Q: What does RPBE give for Ir_6 cluster adsorbed on Ru(0001) (most stable structure located, not reacted with the substrate) (remark: the same calculation in r2SCAN+rVV10 missed its lab check; a larger cell may hold a lower, longer shape)?
A: The binding energy per atom against isolated adatoms (positive if bound) is 0.54 eV, the energy to detach one atom as an isolated adatom is 1.11 eV, the energy per atom relative to the bulk metal is 0.56 eV, the binding energy per atom against free atoms (positive if bound) is 5.97 eV, the energy to split into adsorbed clusters of 4 and 2 atoms is 1.56 eV and the energy to split into adsorbed clusters of 3 and 3 atoms is 1.50 eV.

Q: What does r²SCAN+rVV10 give for the reaction HfCp(NMe2)3 → C11H22HfN3* + H* (by C-H scission; HfCp(NMe2)3 = (cyclopentadienyl)tris(dimethylamido)hafnium) at a full inhibitor layer of C6H6 (bound by C6H6 → C6H5* + ½ H2; 2.7 per nm²), less one molecule per cell, on W(110) (clean surface) (1.48 nm² supercell)?
A: The reacting C-H distance at the transition state is 1.42 Å, the reacting H-W distance at the transition state is 1.85 Å and the reacting C-W distance at the transition state is 2.29 Å.

Q: What does LAK + Boltzmann transport give for Al-terminated θ-CuAl2(110) with a flat, clean surface (cut with its top layer 1.35 Å above the next (Al) layer, termination variant 1, primitive surface cell) (remark: the same calculation in r2SCAN missed its lab check on pure metals)?
A: The diffuseness 1 - p of electron scattering (share of drift momentum lost, 0 if specular) is 0.396, the added resistivity times thickness per surface of a thick film (averaged over current directions) is 5.33 μΩ cm nm, the added resistivity times thickness per surface of a thick film (current along [001]) is 4.32 μΩ cm nm, the added resistivity times thickness per surface of a thick film (current along [1-10]) is 6.33 μΩ cm nm, the diffuseness 1 - p of electron scattering (share of drift momentum lost, 0 if specular) (before relaxation) is 0.429 and the added resistivity times thickness per surface of a thick film (if it were fully diffuse) is 13.44 μΩ cm nm.

Q: What does CCSD(T)//PBE0-D3(BJ) give for the gas-phase reaction Hf(nBu)Cl3 → HfHCl3 + C4H8 (C4H8: 1-butene) (remark: not checked against measurements)?
A: The reaction enthalpy at 298 K is 129.1 kJ/mol.

Task: estimate the PBEsol result for PdSn4 (Ccce) (after r2SCAN structural relaxation, unit cell with c < a < b).
Answer: ballistic conductance per area (across the (111) plane) 0.430 ×10¹⁵ S/m²

Task: estimate the r²SCAN+rVV10 result for ilmenite SmScO3 (at equilibrium lattice parameters) (remark: not checked against measurements; the ilmenite-type cell's phonons weren't tested).
Answer: energy relative to the perovskite phase 538.8 meV per formula unit

Task: estimate the rev-vdW-DF2 result for Rh(111) with adsorbed cyclo-C(CH)CHCHCHCH (remark: this method missed its lab check).
Answer: formation energy (against CH4(g) and H2(g)) 5.14 eV

Q: What does PBEsol on HSE06 geometries give for C on O's site in monoclinic ZrO2 (P21/c) (charge +1, spin 1/2, on the O site with 3 Zr at a mean 2.09 Å, about C1 symmetry, nucleus: Zr with 6 O at 2.08 to 2.26 Å and 1 C at 2.29 Å, 2.29 Å from the atom with the most spin) (remark: this charge is never the stable one; the isotropic part is numerically unsure by about 3 MHz; the isotropic part lacks core polarization)?
A: The isotropic ⁹¹Zr hyperfine coupling a is -9.64 MHz.

Q: What does transition-state theory on optB88-vdW//r²SCAN+rVV10 give for RuO4 adsorbed on a full inhibitor layer of butyltrihydroxysilane (bound by Si(nBu)(OH)3 + H* → SiC4H11O2* + H2O; 2.8 per nm²) on amorphous SiO2 surface with an OH density of 4.1 nm⁻² (1.45 nm² slab cell, gas phase at 10 Pa) (remark: not checked against measurements; one patch of a glass that a learned potential made; the slab has a lower form; with estimated vibrations)?
A: The log10 of the equilibrium fractional coverage by the intact molecule, ignoring reactions (250 °C) is -7.4.

Q: What does ωB97M-V//ωB97X-D3(BJ) give for the gas-phase dissociation Ir(C5Me5)⁺ → Ir + C5Me5⁺ (remark: not checked against measurements; includes a large, rough spin-orbit shift)?
A: The dissociation energy at 0 K is 4.16 eV.

Task: estimate the PBEsol ΔSCF on r²SCAN+rVV10 geometries result for an F atom (bonded to B, and to Al of the surface) of intact adsorbed BF3 on clean α-Al2O3(0001) (adsorption density 0.73 nm⁻²) (remark: its lab check passed, but had no case like this; partly dissociated, with a bond stretched by over 18%).
Answer: core-level F 1s binding energy (from the vacuum level of the adsorbate-free surface, calibrated to one measured line) 691.95 eV

Task: estimate the PBE0-D3(BJ)//ωB97X-D3(BJ) result for the In(CF3)⁺ + CF3⁻ channel in the electron-impact ion-pair dissociation of gas-phase In(CF3)2 (remark: not checked against measurements).
Answer: thermochemical threshold energy at 0 K 7.24 eV

Task: estimate the r²SCAN-D4//ωB97X-D3(BJ) result for dissociative electron ionisation of an isolated Nb(NH2)5 molecule into Nb(NH2)4⁺, neutral NH2 and 2 outgoing electrons (remark: not checked against measurements).
Answer: thermochemical threshold energy at 0 K 8.24 eV

Task: estimate the r2SCAN result for the asymmetric 48.9° grain boundary (1 -4 0)/(-10 -2 7) (Σ51) in CsCl-type ScAl (remark: a lower structure may exist; may depend on the cell's size).
Answer: excess volume per area 0.41 Å, shortest Al-Al distance 2.57 Å, shortest Al-Sc distance 2.73 Å and shortest Sc-Sc distance 2.97 Å

Task: estimate the optB88-vdW//r²SCAN+rVV10 result for RuO4 adsorbed on a full inhibitor layer of 3-hexyne (bound by hexyne → C6H9* + ½ H2; 2.7 per nm²), less one molecule per cell, on bare Cu(111) (1.48 nm² cell) (remark: not checked against measurements).
Answer: molecular adsorption energy (negative if bound) -2.64 eV

Q: What does B2GP-PLYP-D3(BJ)//ωB97X-D3(BJ) give for dissociative electron capture by Sn(OH)3 in the gas phase giving Sn(OH)2 + OH⁻ (remark: not checked against measurements)?
A: The thermochemical threshold energy at 0 K is -0.04 eV.